Computed values

With r2SCAN, we obtain for Ba2Mg6Ge3 (space group P-62m) a cell parameter a of 8.489 angstrom, a cell length c of 4.624 angstrom, a density ρ of 3.673 g/cm3, an average nearest-neighbor distance ⟨d_NN⟩ of 2.891 angstrom and an average bond length from Ge to its 5 closest atoms of 2.797 angstrom. With r2SCAN, we obtain for Mn on the Ti site (Mn(Ti)) in TiRu4Ge3 (space group I4/mmm) (1 of 4 replaced) a cell parameter a of 4.258 angstrom, a cell length c of 12.04 angstrom, an average distance from the dopant site to its 8 nearest neighbors of 2.624 angstrom and a relative change in volume per atom of -0.356 %. With r2SCAN, we obtain for Ga on the Sn site (Ga(Sn)) (site 1 of 2) in SnGe5 (space group P3m1) (1 of 8 replaced) a cell parameter a of 4.087 angstrom, a cell length c of 20.31 angstrom, an average distance from the dopant site to its 4 nearest neighbors of 2.440 angstrom and a relative change in volume per atom of -1.450 %. With r2SCAN, we obtain for Bi on the Cd site (Bi(Cd)) (site 1 of 3) in Cd2ZnTe3 (space group C2) (doped with 25% bismuth) a cell parameter a of 14.72 angstrom, a b of 6.412 angstrom, a cell length c of 9.182 angstrom, an average distance from the dopant site to its 4 nearest neighbors of 3.121 angstrom and a relative change in volume per atom of 3.583 %. Calculations on Ti substituting for Sc (site 3 of 3) in ScInN2 (space group P1) (1 in 6) with r2SCAN yield a cell parameter a of 3.544 angstrom, a b of 5.515 angstrom, a cell length c of 9.343 angstrom, an average distance from the dopant site to its 4 nearest neighbors of 1.954 angstrom and a relative change in volume per atom of -0.477 %. Calculations on Al substituting for Si (9-fold site) in Y3Pt2Si3 (space group Cmcm) (1 in 18) with r2SCAN yield a cell parameter a of 4.266 angstrom, a b of 10.36 angstrom, a cell length c of 14.24 angstrom, an average distance from the dopant site to its 2 nearest neighbors of 2.571 angstrom and a relative change in volume per atom of 0.460 %. Calculations on Si on the Pd site (Si(Pd)) in CsCl-type PdAl (1 of 16 replaced) with r2SCAN yield a cell parameter a of 3.054 angstrom, an average distance from the dopant site to its 8 nearest neighbors of 2.694 angstrom and a relative change in volume per atom of 0.250 %. Calculations on YGa3 (space group C2/m) with r2SCAN yield a cell parameter a of 10.81 angstrom, a b of 6.241 angstrom and a cell length c of 7.697 angstrom.